Simulation summary

When Pb at the Sn position in CdGa$_{2}$SnAs$_{4}$ [I$\bar{4}$2m, no. 121] (substituted fraction x = 1/5) is calculated with SG4 (remark: doubtful: it includes the strain energy of another functional's geometry), the substitutional energy is 0.76 eV.
We ran r²SCAN+D3(BJ) on Pd at the Cd position in Cd$_{2}$GeAs$_{4}$ [Pnma, no. 62] (substituted fraction x = 1/8) and found that its substitutional energy is 0.42 eV.
We ran PET-OMAD-S (machine-learned potential) on Pb substituting for Si (9-fold site) in BaRh6Si4 [P-6m2] (1 in 12) and found that its substitutional energy is 3.75 eV.
When Zn substituting for Au in Pt3Au [Cmmm] (1 in 8) is calculated with DFT-PBEsol, the substitutional energy is -1.66 eV.
When Si at the Ge position in Sc$_{4}$Ge$_{3}$ [I$\bar{4}$3d, no. 220] (substituted fraction x = 1/12) is calculated with LAK (remark: doubtful: it includes the strain energy of another functional's geometry), the substitutional energy is 0.22 eV.
We ran r²SCAN+D3(BJ) on Al substituting for W (next to 3 S and 3 Te) in Ta2W2S7Te [P3m1] (1 in 8) (remark: doubtful: the cells may differ in a second way, such as a distortion that only some of them made, so their differences needn't come from the stated change) and found that its substitutional energy is 1.89 eV.
We ran DFT-PBEsol on Ga at the Co position in CoNi$_{3}$Al$_{4}$ [C2/m, no. 12] (substituted fraction x = 1/4) and found that its substitutional energy is 1.57 eV.
We ran r²SCAN+rVV10 on S at the O position in K$_{2}$H$_{2}$MnOF$_{5}$ [P2$_{1}$/m, no. 11] (substituted fraction x = 1/4) (remark: not the ground state; doubtful: it includes the strain energy of another functional's geometry) and found that its substitutional energy is 2.92 eV.
We ran r²SCAN+rVV10 on Sb substituting for Hg (site 1 of 2) in Hg2ZnTe3 [P3m1] (1 in 8) (remark: doubtful) and found that its substitutional energy is 1.74 eV.
When In substituting for Cd in Cu2CdO4 [I41/a] (1 in 4) is calculated with hybrid DFT (HSE06) (remark: doubtful: it includes the strain energy of another functional's geometry), the substitutional energy is -1.36 eV.
When In substituting for Mg in Mg2MoPd9 [P4/mmm] (1 in 8) is calculated with hybrid DFT (HSE06), the substitutional energy is -0.14 eV.
We ran rSCAN on Sn at the Ga position (next to 3 As and 1 P) in Ga$_{3}$Al$_{3}$P$_{2}$As$_{4}$ [Pmm2, no. 25] (substituted fraction x = 1/6) (remark: doubtful: it includes the strain energy of another functional's geometry) and found that its substitutional energy is 1.85 eV.
When Al at the Si position in Mg$_{3}$Si$_{2}$ [P4/mbm, no. 127] (substituted fraction x = 1/16) is calculated with DFT-PBEsol, the substitutional energy is 0.46 eV.
When Ir at the Pt position in YPt$_{2}$B [P3$_{2}$12, no. 153] (substituted fraction x = 1/18) is calculated with DFT-PBEsol, the substitutional energy is 0.55 eV.
We ran WC on Al at the Cd position in Mg$_{2}$CdHgSe$_{4}$ [P3m1, no. 156] (substituted fraction x = 1/4) (remark: doubtful: it includes the strain energy of another functional's geometry) and found that its substitutional energy is 0.24 eV.
We ran SevenNet-0+D3(BJ) (machine-learned potential) on As at the Sb position (3-fold site) in stibnite (Sb$_{2}$S$_{3}$) (substituted fraction x = 1/16) and found that its substitutional energy is 0.47 eV.
We ran DFT-PBEsol on Ca at the In position in hexagonal InGaO$_{3}$ [P6$_{3}$/mmc, no. 194] (substituted fraction x = 1/6) and found that its substitutional energy is -0.99 eV.
When Pt at the Sn position in SnSb$_{2}$Te$_{4}$ [R$\bar{3}$m, no. 166] (substituted fraction x = 1/4) is calculated with DFT (r2SCAN) (remark: doubtful: it includes the strain energy of another functional's geometry), the substitutional energy is 1.16 eV.
We ran r²SCAN-L on Sb at the Cr position in cubic Laves phase TiCr$_{2}$ (substituted fraction x = 1/16) (remark: doubtful: it includes the strain energy of another functional's geometry) and found that its substitutional energy is 0.34 eV.
We ran DFT-PBEsol on Te substituting for Sb in Al5AsSb4 [I-4] (1 in 16) (remark: doubtful) and found that its substitutional energy is 0.38 eV.
We ran r²SCAN+rVV10 on Sn at the Ni position in Ti$_{3}$NiS$_{6}$ [P$\bar{3}$1c, no. 163] (substituted fraction x = 1/4) and found that its substitutional energy is 0.42 eV.
When Se substituting for Te in Pt2Bi3Te [P-3] (1 in 6) is calculated with BEEF-vdW, the substitutional energy is 0.10 eV.
When Cd substituting for Al in In4AlSb5 [I-4] (1 in 4) is calculated with DFT-PBEsol (remark: doubtful), the substitutional energy is 0.51 eV.
We ran MACE-MPA-0+D3(BJ) (machine-learned potential) on Br at the Te position (site 3 of 4) in Mg$_{3}$Zn$_{5}$Se$_{4}$Te$_{4}$ [Pm, no. 6] (substituted fraction x = 1/8) and found that its substitutional energy is -0.60 eV.